At the rev-vdW-DF2 level, TiCl₄* dissociation to TiCl₃* + Cl* on the Ti₅Si₃(0001) surface exposing both Si and Ti (remark: the program warned about an electronic state; it probably has a faster way to split) shows a breaking Ti-Cl bond distance at the TS of 2.54 angstrom, a magnitude of the TS imaginary frequency with the slab atoms held fixed of 8 cm⁻¹, a q_Bader(ads) at the TS of -0.77 e and a zero-point vibrational energy correction to the forward reaction barrier of -0.02 eV.
At the rev-vdW-DF2 level, the reaction TiCpCl2* → TiCpCl* + Cl* on Si/Ti-terminated C54-TiSi2(131) (axes a < b < c) shows a breaking Ti-Cl bond distance at the TS of 3.76 angstrom, a magnitude of the TS imaginary frequency with the slab atoms held fixed of 44 cm⁻¹, a q_Bader(ads) at the TS of -0.30 e and a zero-point vibrational energy correction to the forward reaction barrier of -0.02 eV.